Neutral C on the Al site (C_{Al}) in WAlC₂ (space group P3m1, #156) (36-atom cell) was studied in HLE17, where its density of electronic states g(E) within roughly 0.4 eV on either side of the Fermi level equals 0.367 states/eV per atom. Co₄RhNiAl₆ (space group Imm2, #44) was studied in HISS, where its density of electronic states g(E) within roughly 0.4 eV on either side of the Fermi level equals 0.252 states/eV per atom, its spin polarization ratio near the Fermi energy equals -5.03 % and its largest local magnetic moment (spin contribution) equals 1.487 μB. Pt₃AuSb₈ (space group R3̄, #148) was studied in GGA-PBEsol, where its density of electronic states g(E) within roughly 0.4 eV on either side of the Fermi level equals 0.309 states/eV per atom. MnFeCo₃PtNi₂ (space group P2/m, #10) was studied in r²SCAN, where its density of electronic states g(E) within roughly 0.4 eV on either side of the Fermi level equals 0.684 states/eV per atom, its spin polarization ratio near the Fermi energy equals -55.13 %, its Voigt–Reuss–Hill shear modulus equals 76.96 GPa, its isotropic Young's modulus in the Voigt–Reuss–Hill (VRH) scheme equals 204.0 GPa, its largest local magnetic moment (spin contribution) equals 3.667 μB and its ΔE_mix vs. Cmmm Fe₂Co₃PtNi₂ and Cmmm Mn₂Co₃PtNi₂ equals -6.213 meV atom⁻¹. Within HSE12s, orthorhombic LaTiO₃ is found to have a density of electronic states g(E) within roughly 0.4 eV on either side of the Fermi level of 0.292 states/eV per atom. Within r²SCAN, P substituting for Ni (site 2 of 2) in La4Ni3O8 (space group I4/mmm) (1 in 6) is found to have a density of electronic states g(E) within roughly 0.4 eV on either side of the Fermi level of 0.142 states/eV per atom, a spin polarization ratio near the Fermi energy of 0.81 %, a total magnetization of the cell of 4.893 μB and a largest local magnetic moment (spin contribution) of 1.105 μB. Within r2SCAN+SOC, a Cs substitutional on Ba (Cs_{Ba}) (next to 12 Ba) in ordered Ba₀.₇₅Sr₀.₂₅ (space group P6̄m2, #187) (1 in 27) is found to have a density of electronic states g(E) within roughly 0.4 eV on either side of the Fermi level of 1.683 states/eV per atom. Neutral interstitial O (Oᵢ) in Ni₂B (space group Pnma, #62) (24-atom cell) was studied in r²SCAN, where its density of electronic states g(E) within roughly 0.4 eV on either side of the Fermi level equals 0.466 states/eV per atom. Ni substituting for Co in CoIn5 (space group I4/mcm) (1 in 4) was studied in HSE, where its density of electronic states g(E) within roughly 0.4 eV on either side of the Fermi level equals 0.364 states/eV per atom. Within GGA-PBEsol, ZrTa₅Mo₆ (space group C2/m, #12) (remark: doubtful: it relaxed to a cell whose proportions differ from the given one's by over 8%) is found to have a density of electronic states g(E) within roughly 0.4 eV on either side of the Fermi level of 0.890 states/eV per atom. Au substituting for Cu in SrCuGe (space group P4/nmm) (1 in 8) was studied in DFT-LDA, where its density of electronic states g(E) within roughly 0.4 eV on either side of the Fermi level equals 0.520 states/eV per atom. HfPtPd₂ (space group Cmcm, #63) was studied in MGGAC, where its density of electronic states g(E) within roughly 0.4 eV on either side of the Fermi level equals 0.266 states/eV per atom. Within HSE12s, V2Ni13 (space group P-1) is found to have a density of electronic states g(E) within roughly 0.4 eV on either side of the Fermi level of 0.711 states/eV per atom. Within HSE, neutral La on the Pd site (La_{Pd}) in LaPd₂O₄ (space group I4₁/a, #88) (28-atom cell) is found to have a density of electronic states g(E) within roughly 0.4 eV on either side of the Fermi level of 0.342 states/eV per atom. Al₄Ti₃C₆ (space group R3̄m, #166) was studied in MS-PBEl, where its density of electronic states g(E) within roughly 0.4 eV on either side of the Fermi level equals 0.154 states/eV per atom. Within GGA-PBEsol, ScPt₂Zn (space group I4̄m2, #119) is found to have a density of electronic states g(E) within roughly 0.4 eV on either side of the Fermi level of 0.333 states/eV per atom. Ba₂LaRuS₅O (space group I4mm, #107) was studied in r2SCAN+D3(BJ)-ATM (remark: not the ground state), where its density of electronic states g(E) within roughly 0.4 eV on either side of the Fermi level equals 0.400 states/eV per atom, its spin polarization ratio near the Fermi energy equals -17.98 % and its largest local magnetic moment (spin contribution) equals 1.490 μB. Within HSE, layered perovskite Sr₂MoO₄ (space group I4/mmm, #139) is found to have a density of electronic states g(E) within roughly 0.4 eV on either side of the Fermi level of 0.268 states/eV per atom. Within BLYP, MgTiZn2 (space group P4/mmm) is found to have a density of electronic states g(E) within roughly 0.4 eV on either side of the Fermi level of 0.593 states/eV per atom. Neutral interstitial N (Nᵢ) in VMnGaC (space group P3̄m1, #164) (32-atom cell) was studied in HSE12, where its density of electronic states g(E) within roughly 0.4 eV on either side of the Fermi level equals 0.269 states/eV per atom, its spin polarization ratio near the Fermi energy equals 10.59 % and its largest local magnetic moment (spin contribution) equals 3.164 μB. Within GGA-PBEsol, a neutral vacancy on the Zn sublattice (V_{Zn}) in SrZn₂InGa (space group I4mm, #107) (25-atom cell) is found to have a density of electronic states g(E) within roughly 0.4 eV on either side of the Fermi level of 0.405 states/eV per atom. Within GGA-PBEsol, VMo7 (space group R-3m) is found to have a density of electronic states g(E) within roughly 0.4 eV on either side of the Fermi level of 0.570 states/eV per atom. Within GGA-PBEsol, Hf₆HgBiPb (space group P6̄, #174) is found to have a density of electronic states g(E) within roughly 0.4 eV on either side of the Fermi level of 0.635 states/eV per atom. Neutral As on the Au site (As_{Au}) in SrAuAs (space group P6̄m2, #187) (24-atom cell) was studied in HSE, where its density of electronic states g(E) within roughly 0.4 eV on either side of the Fermi level equals 0.130 states/eV per atom.